First-principles data

the reaction TiI4* + H* → TiI3* + HI* on Si/Ti-terminated Ti5Si3(0001) by r2SCAN+rVV10//rev-vdW-DF2 (remark: this method puts whole depositions too far uphill; run without spin, with rev-vdW-DF2's change with spin added; the program warned about an electronic state) → reaction energy for separately adsorbed reactants and products 1.37 eV
CH$_{2}$OH* → CHOH* + H* on the Al-terminated D0₂₃ ZrAl$_{3}$(110) surface by harmonic transition-state theory on rev-vdW-DF2 (remark: this method missed its lab check on barriers) → log10(k$_{f}$/s⁻¹) at 200 °C -0.8, log10(k$_{f}$/s⁻¹) at 300 °C 1.5, log10(k$_{f}$/s⁻¹) at 400 °C 3.2, log10 of the reverse rate coefficient in s⁻¹ per surface site at 300 °C, for unit coverages of the reacting species 6.4
isolated Ag adatom on a 1T-SnS$_{2}$ monolayer by transition-state theory on rev-vdW-DF2 with r2SCAN+rVV10's prefactor (remark: the same calculation in r2SCAN+rVV10 missed its lab check on barriers) → site-to-site jump frequency per path along the easiest direction at 25 °C 3.8e+07 s⁻¹, site-to-site jump frequency per path along the easiest direction at 100 °C 3.4e+08 s⁻¹, site-to-site jump frequency per path along the easiest direction at 250 °C 4.1e+09 s⁻¹, site-to-site jump frequency per path along the easiest direction at 400 °C 1.6e+10 s⁻¹
bare Rh(111) surface, band of the symmetric Ti-Cl stretch of Cl bonded to Rh and Ti (mixed with the Rh-Cl stretch of Cl bonded to Rh and Ti; one mode per cell) at the reacting site after the step TiCl4 → TiCl3* + Cl*, supercell cross-section 1.0 nm² by r2SCAN+rVV10 (remark: the product may have lower forms) → ⟨d⟩ of the stretching bonds 2.321 Å, bond-projected interatomic force constant in Cartesian coordinates 7.4 eV/Å², portion of the band attributable to the stated motion 67 %
germanium, Bi$_{Ge}$–V$_{Ge}$ complex, most stable geometry for each charge state by DD-r2SCAN (remark: the spin is unsure) → ε(0/-1) − E$_{v}$ 0.15 eV, ∂(ε(0/-1) − E$_{VBM}$)/∂P -6 meV/GPa, pressure coefficient of the depth of the (0/-1) charge transition level below the conduction band edge 54 meV/GPa
reaction Al(N(CH$_{3}$)$_{2}$)2(EtCp)* → Al(N(CH$_{3}$)$_{2}$)2* + (EtCp)* on Al/Ru-terminated RuAl(110) by rev-vdW-DF2 → length of the breaking Al-C bond in the transition state 2.74 Å, modulus of the imaginary harmonic frequency of the transition structure on a rigid slab 195 1/cm, net adsorbate charge at the transition state from Bader analysis -0.36 e, ZPVE correction to the forward barrier height -0.06 eV
cubic scandium trialuminide (space group Pm$\bar{3}$m), random substitution of scandium by zirconium, 2.9 defects per 100 lattice sites, i.e. 12% of the Sc sublattice by GGA-PBEsol → typical d$_{NN}$(Zr–Zr) 5.13 Å, typical separation of Zr from its nearest Sc neighbour 4.06 Å, typical separation of Zr from its nearest Al neighbour 2.88 Å, typical d$_{NN}$(Sc–Sc) 4.07 Å, typical separation of Sc from its nearest Al neighbour 2.87 Å, typical d$_{NN}$(Al–Al) 2.87 Å
SiO$_{2}$/Si$_{0.75}$Ge$_{0.25}$(110) strained to Si, Si dangling bond (backed by three Si, a centre of the Pb family) with B in place of the Si near the interface, located in Si$_{0.75}$Ge$_{0.25}$, interface 2 at a distance of 0.8 Å by HSE06 (remark: one site in one model; this method missed its lab check) → one third of the trace of the 11B hyperfine tensor A, atom with the most spin, charge state -1 46.8 MHz
Ru2Al3 (space group I4/mmm), Os migration by the vacancy mechanism, on Al's site, paired with a vacancy of Al by optB86b-vdW on r2SCAN geometries (remark: not checked against measurements; an upper bound; activation energies built on it missed their lab check) → E$_{m}$ in the (001) plane 1.01 eV, upper bound on the migration barrier for three-dimensional diffusion 2.74 eV, highest saddle-point energy for solute jumps, relative to the most stable solute–vacancy pair 0.66 eV
amorphous In-Zn oxide (In:Zn = 1:2), O atom (of a hydroxyl; neighbours Zn at 1.95 Å (which has 4 O), Zn at 1.97 Å (4 O), Zn at 2.03 Å (4 O); H at 1.028 Å; 1.03 Å from the defect) at interstitial H (charge +1; as a hydroxyl; nearest metals Zn at 2.3 Å, Zn at 2.4 Å, Zn at 2.6 Å, Zn at 2.6 Å and Zn at 2.6 Å), 1 eV broadening, energy scale calibrated to ZnO's measured peak by r2SCAN with a full core hole (remark: not checked against measurements; a learned potential made the glass) → maximum cross-section σ$_{max}$ of the 1st of 2 O K-edge absorption peaks 1.00 Mb, σ$_{abs}$ at O K-edge peak 2 of 2 1.41 Mb
transformation of surface-bound Hf(NH$_{2}$)Br$_{2}$ into surface-bound Hf(HBr)(NH)Br on the hafnium/nitrogen-terminated (100) face of HfN by rev-vdW-DF2 (remark: this method puts whole depositions too far uphill) → reaction energy for separately adsorbed reactants and products 2.23 eV
non-crystalline Ga-Zn oxide of metal composition Ga:Zn = 2:1, Zn atom (bonded to 4 O; 3.21 Å from the defect) at an O vacancy holding two H (charge +2; as one H on metal and a hydroxyl; the missing O was bonded to 2 Ga and 1 Zn; nearest metals Ga at 1.8 Å, Ga at 1.9 Å, Zn at 3.2 Å, Ga at 3.4 Å and Ga at 3.5 Å) by r²SCAN (remark: not checked against measurements; a learned potential made the glass; without the cell's charged background, about 0.2 eV higher per unit of positive charge; with the core hole its sign may differ) → initial-state Zn 1s core-level binding energy shift relative to the Zn average in the defect-free film -0.25 eV, initial-state Zn 1s core-level shift (CLS) from the same atom's binding energy in the pristine structure 0.61 eV
non-polar orthorhombic (Pbcn) HfO2 with Sc on 12.5% of the cation sites and Mo on 6.25% of the cation sites, stress-free, one quasi-random Hf26Sc4Mo2O64 cell by r2SCAN+rVV10 (remark: not checked against measurements) → smallest pseudocubic lattice constant 4.882 Å, intermediate edge length of the pseudocubic cell 5.188 Å, longest pseudocubic lattice constant 5.713 Å
single Co adatom at a close-packed step of Pt(100) by transition-state theory on r2SCAN+rVV10 (remark: this method missed its lab check on barriers) → hop frequency per pathway along the bottom of the step at 25 °C 13 s⁻¹, hop frequency per pathway along the bottom of the step at 100 °C 2900 s⁻¹, hop frequency per pathway along the bottom of the step at 250 °C 1.4e+06 s⁻¹, hop frequency per pathway along the bottom of the step at 400 °C 4.2e+07 s⁻¹
Co/o-ZrO$_{2}$/Co stack in short circuit ((111)-oriented Pca2_1 film, (0001)-oriented metal), 6 cation layers, hexagonal close-packed Co strained into lattice match with the film, sharp-interface monodomain model, P relative to Fm-3m fluorite by HSE06 band edges on the r2SCAN+rVV10 line-up (remark: this method missed its lab check; an electrode reconstructed) → n-type Schottky barrier with polarisation pointing away from the interface 1.79 eV, n-type Schottky barrier with polarisation pointing towards the interface 1.84 eV, hole barrier height for polarization directed away from the interface 3.72 eV, hole Schottky barrier height with polarization pointing toward the interface 3.66 eV
clean a-Al$_{2}$O$_{3}$ surface, etch step CF3I(g) → CF3 (on 1 O) + I (on 1 Al), with the surface's O-Al and O-Al formed, and O-Al parted (CF3I breaking its C-I bond), supercell cross-section 1.11 nm² by HSE06-D3(BJ)//r2SCAN+rVV10 (remark: not checked against measurements; one patch of a glass that a learned potential made) → energy barrier from the adsorbed reactants to the transition state 1.52 eV, ΔE$_{TS}$ vs. isolated reactants 0.93 eV, reverse activation energy 2.87 eV